First-principles data

When boron atoms randomly occupying silicon lattice sites in MoSi2 (space group I4/mmm) (12.2 defects per 100 lattice sites, i.e. 18% of the Si sublattice) is calculated with PBEsol, the minimum interatomic distance r_min for B-B pairs is 1.78 Å, the d_min(B–Mo) is 2.17 Å, the d_min(B–Si) is 2.10 Å, the minimum interatomic distance r_min for Mo-Mo pairs is 2.91 Å, the d_min(Mo–Si) is 2.44 Å and the minimum interatomic distance r_min for Si-Si pairs is 2.48 Å.